DFT results

## 1L-ScOBr/1L-W$_{0.75}$Mo$_{0.25}$S$_2$
HSE06 with r2SCAN's spin-orbit shift results
calculated band gap E$_g$ of W0.75Mo0.25S2: 2.05 eV
calculated band gap E$_g$ of ScOBr: 4.83 eV

## F-43m AlP(110) on I-42m Cu2CdSnS4(103), fit 3
r2SCAN+rVV10 with HSE06 band edges results
valence-band edge of AlP above that of Cu$_2$CdSnS$_4$: -0.131 eV
conduction-band edge of AlP above that of Cu$_2$CdSnS$_4$: 1.06 eV

## R3m InSe(0001) on R-3m NaHoS2(0001)
r2SCAN+rVV10 results
ideal work of separation: 0.297 J/m2
shortest interatomic distance across the interface: 3.16 Å
interfacial dipole shift: 0.770 eV

## P-3m1 SrMg2Bi2(0001) on Fm-3m Rb2SnCl6(111)
r2SCAN+rVV10 with HSE06 band edges results
valence-band edge of SrMg$_2$Bi$_2$ above that of Rb$_2$SnCl$_6$: 3.29 eV
conduction-band edge of SrMg$_2$Bi$_2$ above that of Rb$_2$SnCl$_6$: 0.0804 eV

## Pnma IrGe(001) on I4/mmm KAgO(110), fit 2
r2SCAN+rVV10 results
remark: this method failed a lab check: work of separation
ideal work of separation: 0.926 J/m2

## Ga$_{0.4375}$Al$_{0.5625}$As/In$_{0.125}$Al$_{0.75}$Ga$_{0.125}$As heterostructure, pseudomorphic on GaAs(001)
HSE06 + spin-orbit coupling results
conduction-band edge of In0.125Al0.75Ga0.125As above that of Ga0.4375Al0.5625As: -0.132 eV
valence-band edge of Ga0.4375Al0.5625As above that of In0.125Al0.75Ga0.125As: 0.0432 eV
calculated band gap E$_g$ of Ga0.4375Al0.5625As: 1.96 eV
calculated band gap E$_g$ of In$_{0.125}$Al$_{0.75}$Ga$_{0.125}$As: 1.87 eV

## phosphorene on Bi2Te2Se
r2SCAN+rVV10 with HSE06 band edges results
conduction-band edge of phosphorene above that of Bi$_2$Te$_2$Se: 1.16 eV

## 1L-phosphorene/1L-PtTeS
r2SCAN+rVV10 with HSE06 band edges results
remark: unreliable, as it has next to no gap
conduction-band edge of phosphorene above that of PtTeS: 1.16 eV

## trigonal ZrSe$_2$ (0001) with a tetragonal AgGaS$_2$ (110) overlayer
r2SCAN+rVV10 results
ideal work of separation: 0.224 J/m2
shortest interatomic distance across the interface: 3.21 Å
interfacial dipole shift: 0.0393 eV

## monoclinic Ba$_2$ZnO$_3$ (010) with a cubic CdS (110) overlayer
r2SCAN+rVV10 results
ideal work of separation: 0.531 J/m2
shortest interatomic distance across the interface: 2.16 Å
interfacial dipole shift: 1.87 eV

## monolayer WSSe (S side down) on Ru(10-10)
r2SCAN+rVV10 results
ideal work of separation (unrelaxed): 1.48 J/m2
interlayer distance: 2.15 Å
contact work function: 4.84 eV
sheet-induced vacuum level shift: -0.860 eV

## chalcopyrite AgAlTe$_2$ (110) with a tetragonal Ba$_2$ZnN$_2$ (110) overlayer
r2SCAN+rVV10 with HSE06 band edges results
valence-band edge of Ba$_2$ZnN$_2$ above that of AgAlTe$_2$: -0.0560 eV
conduction-band edge of Ba$_2$ZnN$_2$ above that of AgAlTe$_2$: -0.834 eV

## 1L-LaOBr/1L-MoSe$_2$
r2SCAN+rVV10 with HSE06 band edges results
remark: this method failed a lab check: barrier for holes
valence-band edge of MoSe$_2$ above that of LaOBr: 2.31 eV

## cubic BaTe (100) with a rhombohedral IrF$_3$ (10$\bar{1}$1) overlayer
r2SCAN+rVV10 with HSE06 band edges results
valence-band edge of IrF$_3$ above that of BaTe: -0.498 eV
conduction-band edge of IrF$_3$ above that of BaTe: 0.689 eV

## chalcopyrite CuBS$_2$ (110) with a fcc Rh (110) overlayer
r2SCAN+rVV10 results
remark: this method failed a lab check: work of separation
ideal work of separation: 2.16 J/m2

## Im-3m K(100) on Pnma SrHfO3(010)
r2SCAN+rVV10 results
shortest interatomic distance across the interface: 2.69 Å
interfacial dipole shift: 0.635 eV

## cubic TiC (100) with a 1T-PdTe$_2$ (0001) overlayer
r2SCAN+rVV10 results
ideal work of separation: 0.790 J/m2
shortest interatomic distance across the interface: 2.28 Å
contact potential across the interface: 0.249 eV

## R-3m PtTe(0001) on Fm-3m SrCl2(110)
r2SCAN+rVV10 with HSE06 band edges results
remark: this method failed a lab check: a barrier's change between two metals on one substrate
n-type barrier height: 4.06 eV
p-type barrier height: 2.59 eV

## GaAs/Ga$_{0.4375}$In$_{0.5625}$P heterostructure, pseudomorphic on GaAs(001)
HSE06 + spin-orbit coupling results
conduction-band edge of Ga0.4375In0.5625P above that of GaAs: 0.102 eV
valence-band edge of GaAs above that of Ga0.4375In0.5625P: 0.429 eV
calculated band gap E$_g$ of GaAs: 1.30 eV
calculated band gap E$_g$ of Ga0.4375In0.5625P: 1.84 eV

## rutile IrO$_2$ (101)/antifluorite Li$_2$O (111) stack
r2SCAN+rVV10 with HSE06 band edges results
remark: this method failed a lab check: a barrier's change between two metals on one substrate
n-type barrier height: 4.43 eV
p-type barrier height: 2.24 eV

## Mo (110) in contact with Ti-terminated Ti$_3$SiC$_2$ (0001)
r2SCAN+rVV10 results
ideal work of separation: 4.92 J/m2
work of adhesion (capped at twice the metal surface energy): 4.92 J/m2
contact angle θ: 62.6 deg
interfacial distance: 2.44 Å

## Fm-3m BaS(100) on Fd-3m Ge(100)
r2SCAN+rVV10 results
ideal work of separation: 0.549 J/m2
shortest interatomic distance across the interface: 2.39 Å
interfacial dipole shift: -1.37 eV

## C-type Lu$_2$O$_3$ (110) with a fcc Cu (110) overlayer
r2SCAN+rVV10 results
remark: this method failed a lab check: work of separation
ideal work of separation: 1.80 J/m2

## hexagonal Al$_5$C$_3$N (0001) with a L21 Co$_2$MnGe (100) overlayer
r2SCAN+rVV10 results
remark: this method failed a lab check: work of separation
ideal work of separation: 2.63 J/m2

## cubic Ca (111)/fluorite ThO$_2$ (111) stack, fit 2
r2SCAN+rVV10 with HSE06 band edges results
remark: this method failed a lab check: a barrier's change between two metals on one substrate
n-type barrier height: 1.02 eV
p-type barrier height: 5.01 eV

## P63/mmc Zn(0001) on P-3m1 BaMg2Bi2(0001)
r2SCAN+rVV10 with HSE06 band edges results
remark: this method failed a lab check: a barrier's change between two metals on one substrate
n-type barrier height: 0.765 eV

## cubic CdS (110) with a cubic BaZrO$_3$ (110) overlayer
r2SCAN+rVV10 with HSE06 band edges results
valence-band edge of BaZrO$_3$ above that of CdS: -1.24 eV
conduction-band edge of BaZrO$_3$ above that of CdS: 1.33 eV

## cubic BN (110) with a fcc Pd (100) overlayer
r2SCAN+rVV10 results
remark: this method failed a lab check: work of separation
ideal work of separation: 1.89 J/m2

## Ge$_{0.375}$Si$_{0.625}$/Ge$_{0.875}$Si$_{0.125}$ heterostructure, pseudomorphic on Si(001)
HSE06 + spin-orbit coupling results
conduction-band edge of Ge0.875Si0.125 above that of Ge0.375Si0.625: 0.206 eV
valence-band edge of Ge0.375Si0.625 above that of Ge0.875Si0.125: -0.528 eV
calculated band gap E$_g$ of Ge0.375Si0.625: 0.856 eV
calculated band gap E$_g$ of Ge0.875Si0.125: 0.534 eV

## cubic ZrMo$_2$ (110)/rhombohedral MgTiO$_3$ (01$\bar{1}$2) stack
r2SCAN+rVV10 with HSE06 band edges results
remark: this method failed a lab check: a barrier's change between two metals on one substrate
n-type barrier height: 0.909 eV
p-type barrier height: 4.36 eV

## cubic SrTiO$_3$ (110) with an orthorhombic GeSe (001) overlayer
r2SCAN+rVV10 results
ideal work of separation: 0.593 J/m2
shortest interatomic distance across the interface: 1.83 Å
interfacial dipole shift: 0.211 eV

## orthorhombic antiperovskite Sr$_3$SiO (100) with a fcc Au (110) overlayer
r2SCAN+rVV10 results
remark: this method failed a lab check: work of separation
ideal work of separation: 2.26 J/m2